{"compound": "SiF₄ on clean Mo(110)", "system": "coverage 0.89 per nm², intact", "method": "rev-vdW-DF2", "remark": "at best metastable, as a reacted form is lower in r2SCAN+rVV10", "shortest bond from adsorbate F to surface Mo [angstrom]": 2.20}